First-principles data

MgCd2S3 (Cmc21), at 300 K by DFT (r2SCAN) -> median phonon MFP for thermal transport 180 nm, median group velocity of heat-carrying phonons 2.0 km/s, τ_median of heat-conducting phonons 84 ps